{"formula": "Zn2AlAsO6", "sg": "C2/c", "case": "electrons", "xc": "r²SCAN + SOC", "maximum power factor per unit relaxation time (PF/τ) at 300 K [×10¹⁰ W/(m K² s)]": 2.3, "maximum power factor per unit relaxation time (PF/τ) at 600 K [×10¹⁰ W/(m K² s)]": 6.3, "maximum power factor per unit relaxation time (PF/τ) at 900 K [×10¹⁰ W/(m K² s)]": 11}
{"formula": "YAl7N8", "sg": "Cm", "xc": "r2SCAN", "Kurtz–Perry effective second-harmonic generation coefficient dKP [pm/V]": 3.33, "maximum second-order NLO coefficient d for co-polarized fundamental and SH waves [pm/V]": 5.20, "Miller δ [pm/V]": 0.070}